Computed values

Compound  Space group  Method  Remark  Formation energy per atom [eV atom⁻¹]
Ca4Cu  Pm-3m  LDA  -  0.01
HfMgO3  R-3, rhombohedral  SevenNet-l3i5 (machine-learned potential)  -  -3.18
Nb4V  R-3m, rhombohedral  PET-OMAD-S (machine-learned potential)  -  0.04
Al5Zr4B3  P-6m2, hexagonal  r2SCAN+D3(BJ)-ATM  -  -0.45
La2TeS  R-3m  r²SCAN  -  -2.15
Y2SiS  P4/mmm  r²SCAN  -  -1.64
RuCr2  Fd-3m, cubic  N12  -  0.03
In4ZnP4S  R3m, rhombohedral  r2SCAN+D4+SOC  doubtful: it includes the strain energy of another functional's geometry  -0.46
AlSc2Rb3Sb3H3  R3, rhombohedral  r²SCAN  -  -0.56
ZrY3  Pm-3m, cubic  SOGGA  -  0.11
AgHf  P21/m, monoclinic  optB86b-vdW  doubtful: it includes the strain energy of another functional's geometry  0.05
ZnCd2Al2S6  P1  r2SCAN+SOC  doubtful: it includes the strain energy of another functional's geometry  -1.04